PET-OMAD-S (machine-learned potential) predicts that trigonal ordered Rb0.5K2.5P (No. 156) has an enthalpy of formation of -0.2 eV/atom.

r²SCAN+D3(BJ) predicts that TiGeO$_4$ (No. 12) has an enthalpy of formation of -2.5 eV/atom.

MACE-MPA-0 (machine-learned potential) predicts that Au$_2$LiPO$_4$ (No. 82) has an enthalpy of formation of -1.3 eV/atom.

PBEsol predicts that CoZnSn (No. 40) has an enthalpy of formation of -0.1 eV/atom.

PBEsol predicts that K$_4$In$_4$AsP$_3$ (No. 1) (remark: doubtful: it relaxed to a cell whose proportions differ from the given one's by over 8%) has an enthalpy of formation of -0.4 eV/atom.

LDA gives Al$_4$InGaP$_4$As$_2$ (No. 8) (remark: doubtful: it includes the strain energy of another functional's geometry) an enthalpy of formation of -0.5 eV/atom.

r²SCAN+SOC predicts that Sr$_2$Ir$_2$Sn (No. 15) (remark: doubtful: it includes the strain energy of another functional's geometry) has an enthalpy of formation of -0.5 eV/atom.

PBEsol gives CaPd$_2$Sn (No. 59) an enthalpy of formation of -0.7 eV/atom.

LDA gives AgGeSeS$_2$ (No. 12) an enthalpy of formation of -0.2 eV/atom.

rVV10 predicts that a sheet of AlPSiS (P3m1) (1 layer) has an enthalpy of formation of -0.5 eV/atom.

r2SCAN predicts that TaNb$_2$Mo$_3$ (No. 35) has an enthalpy of formation of -0.1 eV/atom.

HSE06 predicts that PbSn$_2$S$_2$Se (No. 36) (remark: doubtful: it includes the strain energy of another functional's geometry) has an enthalpy of formation of -0.4 eV/atom.

SevenNet-0 (machine-learned potential) predicts that Ba$_2$MgF$_6$ (No. 164) has an enthalpy of formation of -3.7 eV/atom.

MACE-MPA-0 (machine-learned potential) predicts that Mn$_8$CN (No. 225) has an enthalpy of formation of -0.1 eV/atom.

PBEsol predicts that ThIr$_2$Ge$_2$ (No. 129) has an enthalpy of formation of -0.8 eV/atom.

LAK gives Sc$_2$Hf$_3$Zr$_3$N$_8$ (No. 69) (remark: doubtful: it includes the strain energy of another functional's geometry) an enthalpy of formation of -1.9 eV/atom.

SevenNet-0 (machine-learned potential) gives BaLa2O2 (I4/mmm) an enthalpy of formation of -2.3 eV/atom.

PBEsol predicts that YS2 (C2/m) has an enthalpy of formation of -1.8 eV/atom.

PBEsol gives Pd$_2$Bi$_2$TeSe (No. 4) an enthalpy of formation of -0.4 eV/atom.

HSE06 predicts that Zr$_3$Pd$_2$In (No. 123) (remark: doubtful: it includes the strain energy of another functional's geometry) has an enthalpy of formation of -0.6 eV/atom.

optB88-vdW gives a sheet of WReSe3S an enthalpy of formation of -0.3 eV/atom.

vdW-DF-cx gives Sr$_4$Cd$_2$Bi$_3$Sb (No. 8) (remark: doubtful: it includes the strain energy of another functional's geometry) an enthalpy of formation of -0.8 eV/atom.

BLYP predicts that V2Pt3Zn (P4/mmm) (remark: doubtful: it includes the strain energy of another functional's geometry) has an enthalpy of formation of -0.5 eV/atom.

HSE06 gives Ga$_5$P$_2$Sb$_3$ (No. 160) (remark: doubtful: it includes the strain energy of another functional's geometry) an enthalpy of formation of -0.3 eV/atom.